Calculated properties

trigonal MgGe2SnO5 (P3m1, #156); r2SCAN+rVV10; V/N: 15 Å3/atom
orthorhombic PtNi5 (Cmmm, #65), magnetic moments reversed on every other (100) plane; PBE (remark: doubtful: the run may have ended in a false, metastable or unconverged electronic or spin state); V/N: 12 Å3/atom